First-principles data

When 40% SnS-alloyed SnSe:Na (N_Na = 10^18.6 cm⁻³, T$_{growth}$ = 400 °C, anion share = 0.9) is calculated with VASP (PBEsol with hybrid band edges) (remark: in holes, at the solubility limit), the log₁₀(doping limit/cm⁻³) is 19.83.
We ran VASP (PBEsol with hybrid band edges) on 700 °C-grown Ge with 10^15.4/cm³ Ga doping (remark: in holes, at the solubility limit) and found that its log₁₀(doping limit/cm⁻³) is 20.49.
When ZnTe:Li (N_Li = 10^15 cm⁻³, T$_{growth}$ = 800 °C, anion share = 1) is calculated with our DFT code (r2SCAN) (remark: in holes, at the solubility limit), the log₁₀(doping limit/cm⁻³) is 20.32.
We ran VASP (PBEsol with hybrid band edges) on zinc-doped GaSb with a dopant concentration of 10^20.37 cm⁻³, annealed at 400 °C after growth at 700 °C, an anion share of 1 and a hydrogen partial pressure of 10^−1 bar (remark: in holes, at the solubility limit) and found that its log₁₀(doping limit/cm⁻³) is 20.49.